{"formula": "AlCu6Ga", "sg": "P-6m2", "xc": "r2SCAN", "mean atomic volume [Å³/atom]": 12.1}
{"formula": "Sr3MgSnO6", "sg": "R-3c", "case": "ion: H, by: interstitial", "xc": "the learned potential PET-MAD (on structures that it relaxed and DFT didn't)", "activation energy for interstitial hydrogen hopping from a machine-learning force field [eV]": 0.34}
{"formula": "Ba8P3Pt3(10-11) slab", "sg": "R3", "xc": "r2SCAN", "E_surf [J/m^2]": 0.56}
{"formula": "AuBaBi", "sg": "P63/mmc", "xc": "HSE06", "calculated band gap Eg [eV]": 0.00}
{"formula": "Lu4YON4", "sg": "I4/m", "case": "(100) surface", "xc": "PBE", "E_surf [J/m^2]": 1.50}
{"formula": "O7Sn2Sr3(110) slab", "sg": "I4/mmm", "xc": "r2SCAN", "E_surf [J/m^2]": 1.20}
{"formula": "B2CsPt2(101) slab", "sg": "I4/mmm", "xc": "r2SCAN+rVV10", "E_surf [J/m^2]": 0.56}
{"formula": "Cu3TaTe4", "sg": "P-43m", "xc": "HSE06+D3", "ΔEf [eV atom⁻¹]": -0.27}
{"formula": "PrCoSi3", "sg": "I4mm", "xc": "r2SCAN", "mean atomic volume [Å³/atom]": 16.4}
{"formula": "HfO2: monoclinic HfO2 with 3 O added, in charge state −2, structure bb3a27", "xc": "r2SCAN", "ΔE vs. initial structure [eV]": -0.69}
{"formula": "niobium disulphide (NbS2)", "sg": "P63/mmc", "xc": "PBE", "magnetic moment [μB/atom]": 0.00}
{"formula": "PaTe", "sg": "Pm-3m", "case": "no spin", "xc": "r2SCAN+rVV10", "density [g/cc]": 11.64, "cohesion energy [eV atom⁻¹]": 5.40, "density of states at the Fermi level [per eV per atom]": 2.717}